DFT results

## triclinic ordered Si0.5Ge1.5N2O in P1
HSE06 hybrid DFT results
remark: doubtful: it includes the strain energy of another functional's geometry
energy of mixing from Ge2N2O and Si2N2O in the Cc structure: -4.442 meV/atom